r²SCAN predicts that HfN5Sc5 [C2/m] has a formation energy of -1.97 eV/atom.